Simulation summary

At the r²SCAN+U level, Sr2CoTeO6 [P21/c] shows an absolute value of eQV_zz/h at the cobalt nucleus of 88.5 MHz, a position of the highest-frequency peak in the cobalt NQR spectrum of 18.9 MHz, a principal EFG component Vzz at the Te site of 0.34 ×10²¹ V/m² and a quadrupole asymmetry parameter for tellurium of 0.22.